Simulation summary

Crystal & Theory & Remark & Surface formation energy [J m⁻²] \\
\hline
cubic pyrochlore Ca$_{2}$Nb$_{2}$O$_{7}$(111) & r2SCAN meta-GGA & may be polar & 1.9 \\